| formula | space group | case | theory | ionisation energy [eV] |
|---|---|---|---|---|
| GeSc2SeTe3 | Imm2, orthorhombic | (100)-oriented surface, 5.8 Å film | LDA | 5.26 |